Calculated properties

r2SCAN+rVV10 predicts that the removal of one surface atom as Ge(g) on 26.5 O per nm² adsorbed on fully H-capped Ge(110) (one H on every topmost Ge) (surface area of 1.36 nm² per cell) (remark: not checked against measurements; a rebuilt layer, which a real surface needn't reach; an upper bound) has an energy of removal at the most favourable site found, using surface ligands where any are needed of 4.46 eV.
HSE06//r2SCAN+rVV10 predicts that the removal of one surface atom as H2O(g) on HF-covered tetragonal SrTiO3(001), TiO2-terminated, at 9.9 HF per nm², starting from the bare surface (surface area of 1.21 nm² per cell) (remark: not checked against measurements; a rebuilt layer, which a real surface needn't reach; an upper bound) has an energy of removal at the most favourable site found, using surface ligands where any are needed of 0.43 eV.
rev-vdW-DF2//r2SCAN+rVV10 gives the removal of one surface atom as NO(g) on ZrN(100), initially unterminated, after 7.2 N/nm² were exchanged for 2 O each (surface area of 0.84 nm² per cell) (remark: not checked against measurements; a rebuilt layer, which a real surface needn't reach; an upper bound) an energy of removal at the most favourable site found, using surface ligands where any are needed of 10.38 eV.
RPBE//r2SCAN+rVV10 gives the removal of one surface atom as CH(g) on diamond(100)-(2×1), with one H on each dimer atom (1.01 nm² cell) (remark: not checked against measurements; an upper bound) an energy of removal at the most favourable site found, using surface ligands where any are needed of 10.02 eV.
HSE06//r2SCAN+rVV10 gives the removal of one surface atom as H2O(g) on rearranged bare monoclinic ZrO2(001) after adsorption of 2.8 HF/nm² (surface area of 1.07 nm² per cell) (remark: not checked against measurements; a rebuilt layer, which a real surface needn't reach; an upper bound) an energy of removal at the most favourable site found, using surface ligands where any are needed of 1.75 eV.
RPBE//r2SCAN+rVV10 predicts that the removal of one surface atom as CuBr2(g) on Br/Cu(111) with 18.2 Br atoms nm⁻² adsorbed on the originally clean surface (surface area of 0.66 nm² per cell) (remark: not checked against measurements; a lower structure may exist; a rebuilt layer, which a real surface needn't reach; an upper bound) has an energy of removal at the most favourable site found, using surface ligands where any are needed of -0.13 eV.
rev-vdW-DF2//r2SCAN+rVV10 predicts that the removal of one surface atom as Rh(g) on Cl/Rh(111) with 4.0 Cl atoms nm⁻² adsorbed on the originally clean surface (surface area of 0.75 nm² per cell) (remark: not checked against measurements; an upper bound; r2SCAN+rVV10's magnetism here may be an artefact) has an energy of removal at the most favourable site found, using surface ligands where any are needed of 7.15 eV.
RPBE//r2SCAN+rVV10 gives the removal of one surface atom as AlCl3(g) on AlN(10-10) terminated by one OH per top Al and one H per top N, loaded with 8.6 HCl/nm² (surface area of 0.93 nm² per cell) (remark: not checked against measurements; a rebuilt layer, which a real surface needn't reach; an upper bound; the starting surface has a lower form) an energy of removal at the most favourable site found, using surface ligands where any are needed of 1.58 eV.